Computed values

According to DFT (r2SCAN), tetragonal Ni15Al4Sn [P4/mmm] has a mean atomic volume of 11.3 Å³ per atom. According to hybrid DFT (HSE06), Rb2MgSbI [P4/nmm] has a calculated energy band gap of 1.54 eV. At the DFT (PBE) level, triclinic cesium orthoborate [P-1] (no spin) shows a formation enthalpy of -1.84 eV per atom. At the DFT (r2SCAN) level, CaMg4CdP4 [P-3m1] shows a formation enthalpy of -0.83 eV per atom. According to r2SCAN+rVV10, tetragonal AgBi2O2Br3 [I4/mmm] has a mean atomic volume of 22.1 Å³ per atom. According to r2SCAN+U, NiCoMnO4 [Imma] has a total magnetic moment per atom of 0.14 Bohr magnetons per atom. At the PBE with spin-orbit coupling, by independent particles and with the shift to HSE06's gap level, tetragonal MgInGaTe4 [I-4] (gap: HSE06, wavelength: 589, thickness: 500) shows a high-frequency dielectric constant in the independent-particle approximation with spin-orbit coupling of 7.98. At the r2SCAN+rVV10 level, NaAs2O3Cl [P6mm] shows a formation enthalpy of -1.52 eV per atom. According to DFT (r2SCAN), half-Heusler ZrPtSn has an orientationally averaged coefficient of linear thermal expansion α_L at 300 K from fully quasiharmonic r²SCAN calculations of 7.3 10⁻⁶/K and a r²SCAN fraction of the positive part of CTE(300 K) compensated by modes with γ_i < 0 of 0.0 %. At the r2SCAN+U level, NiMnFe2O6 [R3] shows a largest atomic magnetic moment of 3.90 μB, a magnetisation μ_0M of 0.59 T and a magnetic energy difference ΔE = E_other − E_FM (lowest-energy other order) of -84 meV per magnetic atom. According to r2SCAN+rVV10, orthorhombic Mn2SnSe4 [Cmmm] has a total magnetic moment per atom of 0.00 Bohr magnetons per atom. According to DFT (r2SCAN), hexagonal lithium cadmium borate has a G-modulus of 29.6 GPa and a Young modulus of 81 GPa. At the DFT (r2SCAN) level, orthorhombic Sc6WGe [Amm2] shows a formation enthalpy of -0.17 eV per atom. According to DFT (r2SCAN), orthorhombic Rb2SnSb2 [Ibam] has an electronic dielectric permittivity ε_el (r2SCAN meta-GGA) of 6.85. According to DFT (PBE), tetragonal RbZn4P3 [P4/mmm] has a crystallographic density D_x of 4.30 g/cm³, an E_compound − E_competing phases of -20 meV atom⁻¹ and a cohesive energy E_c of 2.27 eV per atom. At the DFT (r2SCAN) level, TiZnGa2 [P4/mmm] shows a total magnetic moment per atom of 0.00 Bohr magnetons per atom. At the hybrid DFT (HSE06) level, NaAs [P21/c] shows a calculated E_g (direct) of 1.23 eV. At the DD-RSH-CAM level, Li3AlS3 [C2] shows a calculated E_g^dir − E_g (DD-RSH-CAM) of 0.20 eV. According to r2SCAN+rVV10, monoclinic BiAuTe [C2/c] has a total magnetic moment per atom of 0.00 Bohr magnetons per atom. At the DFT (PBE) level, rhombohedral Mg2Hf8Re3Rh7 [R3m] shows a crystallographic density D_x of 13.42 g/cm³, an E_compound − E_competing phases of 19 meV atom⁻¹, a cohesive energy E_c of 6.60 eV per atom and a Fermi-level density of states of 0.32 per eV per atom. According to r2SCAN+rVV10, monoclinic Cs2TlBiCl6 [P2_1/c] has a mean atomic volume of 35.2 Å³ per atom. At the r2SCAN+U level, monoclinic LiFe2(PO4)2 [Cm] shows a formation enthalpy of -2.28 eV per atom. At the DFT (r2SCAN) level, tetragonal K2ZnSiTe4 [I-42m] shows a formation enthalpy of -0.74 eV per atom. According to r2SCAN+rVV10 fit to orders, mean field, CrI3 [R-3] has a Curie temperature T_C in the mean-field approximation (energy-mapping method) of 120 K.